Computed values

Ba$_3$Bi$_2$O$_9$Y in No. 164 / DFT-r2SCAN / formation energy -2.42 eV/atom
Mg$_2$O$_8$Sn$_3$ in No. 12 / DFT-r2SCAN / formation energy -2.12 eV/atom
CrTe$_5$ in No. 10 / r2SCAN+rVV10 / formation energy -0.14 eV/atom
BiFeLa$_3$ in No. 221 / r2SCAN+rVV10 / formation energy -0.42 eV/atom